## HfSeTe, 2D slab, constrained to the WSeTe lattice
LDA results
remark: doubtful
work function: 4.59 eV

## AlTaCl8 [P2, monoclinic]
PBE+D3(BJ) results
volume: 27.6 Å³ per atom